cubic potassium hexachloromanganate(II) (space group #229), neutral Mn vacancy, 44-atom simulation cell, with respect to the elemental phases by GGA-PBEsol => E_form 2.52 eV
orthorhombic Rh6CuAg7 (space group #38) by r²SCAN => volume 15.4 A^3/atom
tetragonal CaNiSb2 (space group #129), neutral Sb vacancy (4-fold site), calculated in a cell of 32 atoms by r²SCAN => electronic DOS in a window of about ±0.4 eV centered on the Fermi energy 0.560 states/eV per atom
HfZr3S4Se4 (space group P3), As substituting for S (next to 1 Hf and 2 Zr), 1 in 12 by r2SCAN+D3(BJ) => substitution energy 2.85 eV
rhombohedral tin sesquioxide (space group #148), isolated sheet, thickness of 2 layers by HSE => computed bandgap energy 3.60 eV
monoclinic Pb3Cd2S5 (space group #12) by r²SCAN => reciprocal of the direction-averaged inverse hole effective mass 0.289 m0
BeSe8 (space group P1), far pair by PET-OMat-S+D3(BJ) (machine-learned potential) => energy change ΔE on forming the pair from isolated defects -0.558 eV
monoclinic Sn2Ge8S2Te7Se (space group #6) by r²SCAN => reciprocal of the direction-averaged inverse hole effective mass 0.055 m0
monoclinic NbMo4CuAl2 (space group #6) by r2SCAN+D3(BJ) => computed bandgap energy 0.00 eV
trigonal CoNi3Cu2 (space group #156), (11-20) face, t_film = 6.2 Å by HISS (remark: doubtful: it includes the strain energy of another functional's geometry) => surface energy γ 1.27 J/m2
monoclinic Sc6N5 (space group #12) by r²SCAN => lattice parameter a 5.536 Å, unit-cell edge length b 9.571 Å, lattice parameter c 5.533 Å
orthorhombic GaAl3BAs5 (space group #44) by HSEsol => computed Eg^dir 1.422 eV
orthorhombic Fe6Ni8AlGa (space group #65) by HSE (remark: doubtful: it includes the strain energy of another functional's geometry) => enthalpy of mixing ΔH_mix from the I4/mmm end members Fe3Ni4Ga and Fe3Ni4Al -0.028 meV per atom
Ca4Ag3Bi (space group R-3m) by r²SCAN => enthalpy of formation -0.48 eV atom⁻¹
MnBr2 (space group P63mc), neutral Br vacancy (site 2 of 2), 24-atom cell by r2SCAN+rVV10 => total spin magnetic moment of the cell 39 μ_B, largest local spin magnetic moment μ_spin 4.518 μ_B
triclinic PtTeCl2 (space group #2) by vdW-DF2 => volume 27.6 A^3/atom
trigonal W2MoSiC4 (space group #156), (11-20) face, t_film = 4.7 Å by r2SCAN+SOC => CBM depth below vacuum 4.51 eV
Sn4TeS7, isolated sheet by HISS+SOC => computed largest eigenvalue gap in the neighborhood of the Fermi level 1.582 eV, computed energy gap between occupied and unoccupied states 1.582 eV
monoclinic PbCdSn2Te4 (space group #10), neutral Te-on-Pb antisite defect, 32-atom simulation cell, with respect to the elemental phases by HSE (remark: doubtful: it includes the strain energy of another functional's geometry) => E_form 1.70 eV
CaPt2Ga2 (space group I4/mmm), (100) surface, 6.1 Å film by r2SCAN+rVV10 => surface energy γ 1.27 J/m2
orthorhombic K2VCl3F (space group #71), (010) face, t_film = 7.3 Å by r2SCAN+rVV10 (remark: not the ground state) => largest local spin magnetic moment μ_spin 2.409 μ_B
monoclinic Au2Ag3 (space group #12) by PET-OMAD-S (machine-learned potential) => volume 16.7 A^3/atom
tetragonal V5Ga2Si (space group #140) by r2SCAN+rVV10 => electronic DOS in a window of about ±0.4 eV centered on the Fermi energy 0.550 states/eV per atom
tetragonal PtAu2 (space group #139), neutral Au self-interstitial, supercell size: 27 atoms, chemical potential limit: Pt-rich by PET-MAD-S 1.6 (machine-learned potential) => E_form 5.20 eV
tetragonal MnCu3Al4 (space group #123), (110) face, t_film = 6.2 Å by HSE => electronic DOS in a window of about ±0.2 eV centered on the Fermi energy 0.257 states/eV per atom, spin polarisation near the Fermi level -24.25 %, largest local spin magnetic moment μ_spin 4.132 μ_B
orthorhombic La2Pd2Si3Ge (space group #38) by rev-vdW-DF2 (remark: doubtful: it includes the strain energy of another functional's geometry) => enthalpy of mixing ΔH_mix from the Cmcm end members LaPdGe2 and LaPdSi2 -5.596 meV per atom
hexagonal LiCo6Ge6 (space group #191), (10-11) face, t_film = 7.5 Å by HSE (remark: doubtful: it includes the strain energy of another functional's geometry) => surface energy γ 1.88 J/m2
monoclinic SnGe3S2TeSe (space group #8) by r²SCAN (remark: doubtful: it includes the strain energy of another functional's geometry) => enthalpy of mixing ΔH_mix from the R3m end members SnGe3S2Se2 and SnGe3S2Te2 2.933 meV per atom
trigonal Co2PtNi9 (space group #164) by r²SCAN => Hill-averaged Poisson ratio 0.295, longitudinal acoustic velocity (polycrystalline average) 5.772 km/s, polycrystalline shear wave velocity 3.111 km/s, elastic-constant Debye temperature TD 463.7 K
hexagonal Mg14NbGa (space group #187), neutral Mg vacancy (next to 12 Mg), 32-atom simulation cell, with respect to the elemental phases by HSE (remark: doubtful: it includes the strain energy of another functional's geometry) => E_form 0.52 eV
orthorhombic Lu2S2Te (space group #71) by LDA => computed largest eigenvalue gap in the neighborhood of the Fermi level 1.495 eV, computed energy gap between occupied and unoccupied states 1.495 eV
orthorhombic Rh5CuAl6 (space group #71) by GGA-PBEsol => volume 13.1 A^3/atom